First-principles data

r2SCAN run on Ti8Mo2Mn (C2/m) finished: average Ti Bader charge = 0.65 e, average Mo Bader charge = -1.92 e, average Mn Bader charge = -1.32 e
r2SCAN run on CsMnSe2 (C2/c) (remark: With all its spins parallel, the crystal lies 87 meV per spin above this order in r2SCAN+rVV10, which is far less than in the model. So its spins don't follow the model, and none of these values can be relied on) finished: mean combined spin moment of each Mn atom and the polarization it induces = 3.73 μB